- amorphous Al2O3 with 7.2×10¹⁴ OH/cm², Mo(CO)6 adsorbed on a full inhibitor layer of ethanethiol (bound by EtSH + OH* → C2H5S* + H2O; 4.5 per nm²), supercell area of 1.11 nm²: HSE06-D3(BJ)//r2SCAN+rVV10 (remark: not checked against measurements; one patch of a glass that a learned potential made; the slab has a lower form) energy change on adsorption of the intact molecule (negative if bound) -0.54 eV
- amorphous SiO2 with 4.1×10¹⁴ OH/cm², trimethylgallium adsorbed, supercell area of 1.45 nm²: rev-vdW-DF2//r2SCAN+rVV10 (remark: not checked against measurements; one patch of a glass that a learned potential made; the slab has a lower form) energy change on adsorption of the intact molecule (negative if bound) -0.57 eV
- clean W(110) surface, Mo(CO)6 adsorbed on a full inhibitor layer of bis(dimethylamino)dimethylsilane (bound by SiMe2(NMe2)2 → SiC4H12N* + C2H6N*; 1.3 per nm²), less one molecule per cell,, supercell area of 1.48 nm²: r2SCAN+rVV10 (remark: not checked against measurements; the adsorbed molecule has taken so much charge that it has all but reacted) energy change on adsorption of the intact molecule (negative if bound) -5.24 eV
- amorphous Si3N4 film surface with NH2 and NH site densities of 4.3 and 4.3 nm⁻², respectively, tetrakis(tert-butoxo)hafnium adsorbed on a full inhibitor layer of acetic acid (bound by AcOH + NH2* → C2H3O2* + NH3; 4.3 per nm²), less one molecule per cell,, supercell area of 1.16 nm²: rev-vdW-DF2//r2SCAN+rVV10 (remark: not checked against measurements; crowded by its periodic images; one patch of a glass that a learned potential made; the slab has a lower form) energy change on adsorption of the intact molecule (negative if bound) -1.04 eV
- amorphous TiO2 with 4.1×10¹⁴ OH/cm², butanethiol adsorbed, supercell area of 1.46 nm²: optB88-vdW//r2SCAN+rVV10 (remark: not checked against measurements; one patch of a glass that a learned potential made) energy change on adsorption of the intact molecule (negative if bound) -1.23 eV
- clean Mo(110) surface, Mo(CO)6 adsorbed on a full inhibitor layer of 1-hexyne (bound by BuCCH → C6H9* + ½ H2; 5.9 per nm²), less one molecule per cell,, supercell area of 1.54 nm²: optB88-vdW//r2SCAN+rVV10 (remark: not checked against measurements) energy change on adsorption of the intact molecule (negative if bound) -0.60 eV
- TiN(111) + 1 ML O (next-layer N sites) + 1/3 ML H (on O), HfI4 adsorbed, supercell area of 0.93 nm²: rev-vdW-DF2//r2SCAN+rVV10 (remark: not checked against measurements) energy change on adsorption of the intact molecule (negative if bound) -1.23 eV
- clean Ru(0001) surface, (cyclopentadienyl)tris(dimethylamido)hafnium adsorbed on a full inhibitor layer of benzenethiol (bound by PhSH → C6H5* + S* + ½ H2; 1.9 per nm²), supercell area of 1.57 nm²: r2SCAN+rVV10 (remark: not checked against measurements) energy change on adsorption of the intact molecule (negative if bound) -0.95 eV
- clean Cu(111) surface, methoxo(methyl)bis(methylcyclopentadienyl)hafnium adsorbed on a full inhibitor layer of acetylacetone (enol) (bound by Hacac → C5H7O2* + ½ H2; 2.7 per nm²), less one molecule per cell,, supercell area of 1.48 nm²: r2SCAN+rVV10 (remark: not checked against measurements) energy change on adsorption of the intact molecule (negative if bound) -1.20 eV
- hydroxylated m-ZrO2(-111) with 4.5 × 10¹⁴ bridging OH/cm², dichlorobis(cyclopentadienyl)hafnium adsorbed, supercell area of 1.33 nm²: HSE06-D3(BJ)//r2SCAN+rVV10 (remark: not checked against measurements; includes a rearrangement of the surface) energy change on adsorption of the intact molecule (negative if bound) -1.99 eV
- aminated monoclinic HfO2(001) surface with 3.8 NH2 and 3.8 OH groups per nm² (all in bridging sites), (dimethylamino)trimethylsilane adsorbed, supercell area of 1.06 nm²: ωB97M-V//r2SCAN+rVV10 (remark: not checked against measurements; the slab has a lower form) energy change on adsorption of the intact molecule (negative if bound) -0.77 eV
- Si(100)-(2×1):H with one H per dimer atom, bis(cyclopentadienyl)dihydridomolybdenum adsorbed, supercell area of 1.18 nm²: rev-vdW-DF2//r2SCAN+rVV10 (remark: not checked against measurements) energy change on adsorption of the intact molecule (negative if bound) -0.48 eV